Calculated properties

GeScSbSe [P3m1, #156]; rVV10; GH 6.01 GPa; Young's modulus E in the Hill approximation 16.77 GPa; C11 56.57 GPa; C12 24.72 GPa; C13 16.04 GPa
Cu2ZnCl4 [P-42m, #111]; GFN1-xTB (tight binding); GH 8.24 GPa; Young's modulus E in the Hill approximation 22.24 GPa; C11 29.53 GPa; C12 19.21 GPa; C13 22.74 GPa
Na2InScS4 [P-3m1]; PET-MAD-S 1.6 (machine-learned potential); GH 28.96 GPa; Young's modulus E in the Hill approximation 73.51 GPa; C11 112.5 GPa; C12 34.59 GPa; C13 23.26 GPa; C33 94.51 GPa
YTeF [Cmcm, #63]; PET-MAD-S 1.6 (machine-learned potential); GH 27.56 GPa; Young's modulus E in the Hill approximation 69.35 GPa; highest zone-center phonon frequency of the computed cell 427.9 cm⁻¹; Poisson's ratio from the Hill-averaged bulk and shear moduli 0.258; polycrystalline longitudinal elastic wave velocity vl 4.033 km s⁻¹; aggregate shear-wave velocity VS 2.302 km s⁻¹
RbNaS [P-6m2, #187]; MACE-MPA-0 (machine-learned potential); GH 9.29 GPa; Young's modulus E in the Hill approximation 24.20 GPa; C11 44.91 GPa; C12 25.92 GPa; C13 5.74 GPa; C33 30.60 GPa
Ga2AlP2N [Imm2]; MACE-MPA-0 (machine-learned potential); GH 49.28 GPa; Young's modulus E in the Hill approximation 126.2 GPa; Poisson's ratio from the Hill-averaged bulk and shear moduli 0.280; empirically estimated Vickers hardness 7.442 GPa; polycrystalline longitudinal elastic wave velocity vl 6.386 km s⁻¹; aggregate shear-wave velocity VS 3.529 km s⁻¹
In3Al2P3As2 [R3m]; PET-OMat-S (machine-learned potential); GH 33.67 GPa; Young's modulus E in the Hill approximation 85.35 GPa; C11 111.1 GPa; C12 39.03 GPa; C13 31.71 GPa; C33 123.5 GPa
La2Zn4AlGa3 [C222, #21]; PET-OMat-S (machine-learned potential); GH 40.62 GPa; Young's modulus E in the Hill approximation 102.0 GPa; Poisson's ratio from the Hill-averaged bulk and shear moduli 0.255; polycrystalline longitudinal elastic wave velocity vl 4.386 km s⁻¹; aggregate shear-wave velocity VS 2.516 km s⁻¹; elastic-constant Debye temperature TD 306.2 K
CsKRb2Te2 [P-3m1, #164]; PET-OMAD-S (machine-learned potential); GH 6.66 GPa; Young's modulus E in the Hill approximation 17.22 GPa; C11 29.82 GPa; C12 18.14 GPa; C13 5.05 GPa; C33 18.02 GPa
TaNbV4 [F-43m]; MACE-MPA-0 (machine-learned potential); GH 91.08 GPa; Young's modulus E in the Hill approximation 238.0 GPa; C11 323.1 GPa; C12 146.4 GPa; C44 92.93 GPa; Poisson's ratio from the Hill-averaged bulk and shear moduli 0.307
ZrIrZnIn [F-43m, #216]; HSE06; GH 35.44 GPa; Young's modulus E in the Hill approximation 98.89 GPa; C11 168.1 GPa; C12 152.1 GPa; C44 83.66 GPa; Poisson's ratio from the Hill-averaged bulk and shear moduli 0.395
ScZnGaAl [Pmmm, #47]; SevenNet-l3i5 (machine-learned potential); GH 33.58 GPa; Young's modulus E in the Hill approximation 87.85 GPa; Poisson's ratio from the Hill-averaged bulk and shear moduli 0.308; polycrystalline longitudinal elastic wave velocity vl 4.888 km s⁻¹; aggregate shear-wave velocity VS 2.574 km s⁻¹; elastic-constant Debye temperature TD 333.5 K
Mo4Se5STe2 [P1]; MACE-MPA-0+D3(BJ) (machine-learned potential); GH 26.71 GPa; Young's modulus E in the Hill approximation 68.60 GPa; Poisson's ratio from the Hill-averaged bulk and shear moduli 0.284
Mn3CoRu5Bi3 [Imm2, #44]; MACE-MPA-0 (machine-learned potential); GH 67.29 GPa; Young's modulus E in the Hill approximation 179.8 GPa; highest zone-center phonon frequency of the computed cell 201.6 cm⁻¹; ΔE_mix vs. Fm-3m MnRu2Bi and Fm-3m MnCo2Bi 12.09 meV per atom; Poisson's ratio from the Hill-averaged bulk and shear moduli 0.336; polycrystalline longitudinal elastic wave velocity vl 4.795 km s⁻¹
TiWSi2C4 [P3m1, #156]; PET-OMAD-S (machine-learned potential); GH 70.41 GPa; Young's modulus E in the Hill approximation 189.5 GPa; C11 340.3 GPa; C12 123.9 GPa; C13 130.5 GPa; C33 396.2 GPa
ScZn2 [Fd-3m, #227]; PET-MAD-S 1.6 (machine-learned potential); GH 48.97 GPa; Young's modulus E in the Hill approximation 120.8 GPa; E − E(P6/mmm) 23.43 meV per atom; Poisson's ratio from the Hill-averaged bulk and shear moduli 0.233; polycrystalline longitudinal elastic wave velocity vl 4.868 km s⁻¹; aggregate shear-wave velocity VS 2.872 km s⁻¹
K2NiF2Br2 [C2/m]; MACE-MPA-0 (machine-learned potential); GH 9.67 GPa; Young's modulus E in the Hill approximation 25.00 GPa; Poisson's ratio from the Hill-averaged bulk and shear moduli 0.293; polycrystalline longitudinal elastic wave velocity vl 3.213 km s⁻¹; aggregate shear-wave velocity VS 1.739 km s⁻¹; elastic-constant Debye temperature TD 198.0 K
MgNiO2 [P4/mmm]; PET-OMat-S (machine-learned potential); GH 97.37 GPa; Young's modulus E in the Hill approximation 243.8 GPa; highest zone-center phonon frequency of the computed cell 536.8 cm⁻¹; Poisson's ratio from the Hill-averaged bulk and shear moduli 0.252; polycrystalline longitudinal elastic wave velocity vl 7.657 km s⁻¹; aggregate shear-wave velocity VS 4.408 km s⁻¹
As2Sb2S3Se3 [R3m, #160]; PET-OMAD-S+D3(BJ) (machine-learned potential); GH 24.58 GPa; Young's modulus E in the Hill approximation 62.87 GPa; C11 83.56 GPa; C12 30.17 GPa; C13 33.57 GPa; C33 66.26 GPa
NbMn4Al [F-43m]; MACE-MPA-0 (machine-learned potential); GH 77.64 GPa; Young's modulus E in the Hill approximation 206.1 GPa; C11 288.8 GPa; C12 154.4 GPa; C44 85.50 GPa; Poisson's ratio from the Hill-averaged bulk and shear moduli 0.328
MgCdSn2O6 [R3, #146]; MACE-MPA-0 (machine-learned potential); GH 75.06 GPa; Young's modulus E in the Hill approximation 194.7 GPa; C11 280.7 GPa; C12 125.0 GPa; C13 104.1 GPa; C33 225.6 GPa
Cu2ZnIn2Se2S3 [Cm, #8]; PBEsol; GH 26.02 GPa; Young's modulus E in the Hill approximation 69.47 GPa; highest zone-center phonon frequency of the computed cell 326.4 cm⁻¹; ΔE_mix vs. Cm Cu2ZnIn2S5 and Cm Cu2ZnIn2Se5 3.196 meV per atom; Poisson's ratio from the Hill-averaged bulk and shear moduli 0.335; polycrystalline longitudinal elastic wave velocity vl 4.501 km s⁻¹
Ag2TlInI4 [P2/m, #10]; MACE-MPA-0 (machine-learned potential); GH 4.46 GPa; Young's modulus E in the Hill approximation 12.59 GPa; Poisson's ratio from the Hill-averaged bulk and shear moduli 0.411; polycrystalline longitudinal elastic wave velocity vl 2.216 km s⁻¹; aggregate shear-wave velocity VS 0.860 km s⁻¹; elastic-constant Debye temperature TD 88.00 K
Hf2V2CN3 [P4/mmm, #123]; SevenNet-0 (machine-learned potential); GH 86.19 GPa; Young's modulus E in the Hill approximation 236.9 GPa; C11 452.3 GPa; C12 281.9 GPa; C13 189.1 GPa; C33 604.5 GPa